{"compound": "Ir4Rh5B", "space_group": "P-6m2", "method": "r²SCAN", "mass density [g/cm^3]": 16.20, "energy relative to the most stable decomposition products [meV/atom]": 60, "E_coh [eV/atom]": 6.24, "electronic density of states at the Fermi level N(EF) [per eV per atom]": 1.01}
{"compound": "YHBr", "space_group": "R-3m", "method": "rev-vdW-DF2", "mass density [g/cm^3]": 4.71, "energy relative to the most stable decomposition products [meV/atom]": -65, "electronic density of states at the Fermi level N(EF) [per eV per atom]": 0.18}
{"compound": "Ag2MgLa", "space_group": "R-3m", "method": "r²SCAN", "mass density [g/cm^3]": 6.55, "E_coh [eV/atom]": 3.12, "electronic density of states at the Fermi level N(EF) [per eV per atom]": 0.801}
{"compound": "Mn2CaAs2", "space_group": "I4/mmm", "method": "r2SCAN+rVV10", "mass density [g/cm^3]": 4.96, "energy relative to the most stable decomposition products [meV/atom]": 76, "E_coh [eV/atom]": 3.89}
{"compound": "CrLi2O3", "space_group": "C2/c", "method": "r2SCAN+U", "mass density [g/cm^3]": 3.19, "energy relative to the most stable decomposition products [meV/atom]": 3}
{"compound": "ordered In0.5Ga0.5IrS3", "space_group": "Fdd2", "method": "r²SCAN", "mass density [g/cm^3]": 6.57, "energy relative to the most stable decomposition products [meV/atom]": 56, "E_coh [eV/atom]": 4.32}
{"compound": "SrAg2O2", "space_group": "I4_1/amd", "method": "r2SCAN+rVV10", "mass density [g/cm^3]": 6.83, "energy relative to the most stable decomposition products [meV/atom]": 66, "E_coh [eV/atom]": 4.10}
{"compound": "Sr2TaO6B", "space_group": "P2_1/m", "method": "r²SCAN", "mass density [g/cm^3]": 5.51, "energy relative to the most stable decomposition products [meV/atom]": 60, "E_coh [eV/atom]": 6.61}